Computed values

Compound & Space group & System & Functional & Remark & Result \\
\hline
Ca₄AgZn & P4/mmm & - & r2SCAN & - & free-carrier plasma frequency 3.91 eV; square root of the mean-square Fermi velocity 5.74 ×10⁵ m/s; resistivity–mean free path product (ρλ) 20.2 ×10⁻¹⁶ Ω m²; smallest principal plasma frequency 3.87 eV; maximum plasma energy ħω_p 3.99 eV; ρ × λ (best axis) 19.4 ×10⁻¹⁶ Ω m² \\
ScNiIrSi2 & I-4m2 & - & r2SCAN & - & main component Vzz of the EFG tensor at Ir -3.72 ×10²¹ V/m²; ηQ(Ir) 0.07; Ir quadrupolar coupling constant CQ (absolute value) 73.3 MHz; Ir NQR frequency ν_NQR (highest line) 36.7 MHz \\
LiTaO₃(101̄0)–Y(0001) interface & - & - & r²SCAN+rVV10 & this method failed its lab check & contact angle θ 41 deg \\
RhIrAs6 & C2/m & - & r2SCAN & - & ηQ(Rh) 0.10; main component Vzz of the EFG tensor at Ir -2.38 ×10²¹ V/m²; ηQ(Ir) 0.14; Ir quadrupolar coupling constant CQ (absolute value) 46.9 MHz; Ir NQR frequency ν_NQR (highest line) 23.5 MHz \\
Rb₂MgCrF₆ & I4/mmm & - & r²SCAN+U & - & Mg quadrupolar coupling constant CQ (absolute value) 7.12 MHz; Mg NQR frequency ν_NQR (highest line) 2.14 MHz; main component Vzz of the EFG tensor at Cr -5.04 ×10²¹ V/m²; Cr quadrupolar coupling constant CQ (absolute value) 18.3 MHz; Cr NQR frequency ν_NQR (highest line) 9.14 MHz \\
Gd₆IrCl₁₁ & C2/m & 193Ir Mössbauer spectrum & r²SCAN+rVV10 & - & Ir Mössbauer ΔEQ 16.53 mm/s; main component Vzz of the EFG tensor at Ir 107 ×10²¹ V/m²; ηQ(Ir) 0.07 \\
Na₂PdC₂ & P3̄m1 & at 300 K & r2SCAN & - & lattice thermal conductivity κL of an individual 100 nm crystallite along the a axis 1.7 W/(m K); intragrain lattice thermal conductivity along b for a grain size of 100 nm 1.7 W/(m K) \\
chalcopyrite CuBSe2 & I-42d & Mg on Cu's site & r²SCAN with HSE06 band edges & - & transition level ε(-1/+1) measured from the VBM 1.86 eV; transition level ε(-1/+1) measured down from the CBM 0.53 eV \\
hexagonal Gd(OH)₃ & - & - & r²SCAN + spin-orbit coupling & - & MAE/V -0.59 MJ/m³; magnetic anisotropy ΔE -0.23 meV per magnetic atom \\
Y4Mg5Zr & P4/mmm & - & r2SCAN & - & number of electrons outside the atoms per formula unit 0.18 \\
AgSO₄ & P1̄ & at 300 K & r2SCAN & - & median heat-carrier speed in the most thermally conductive direction 2.4 km s⁻¹ \\
ordered PbZr₀.₅Ti₀.₅O₃ & I4mm & - & GW (G₀W₀@r²SCAN) & - & computed Eg 3.74 eV \\
Ba₆Pt₂Au & P3̄1m & - & r²SCAN+rVV10 & - & Au quadrupolar coupling constant CQ (absolute value) 19.1 MHz; Au NQR frequency ν_NQR (highest line) 9.54 MHz \\
NbPtB & Cmcm & - & r2SCAN & - & main component Vzz of the EFG tensor at B -0.16 ×10²¹ V/m²; ηQ(B) 0.48; B quadrupolar coupling constant CQ (absolute value) 0.153 MHz; B NQR frequency ν_NQR (highest line) 0.079 MHz \\
ScHf₂CuAu₂Zn₃ & Amm2 & 197Au Mössbauer spectrum & r2SCAN & - & Au Mössbauer ΔEQ 2.99 mm/s; main component Vzz of the EFG tensor at Au 28.1 ×10²¹ V/m²; ηQ(Au) 0.19 \\
Ag₄CdGe₂S₇ & Cc & - & GW (G₀W₀@r²SCAN) & - & computed lowest direct bandgap 2.19 eV; computed Eg (with SOC) 2.14 eV; computed spin-orbit-corrected direct band-gap energy 2.17 eV \\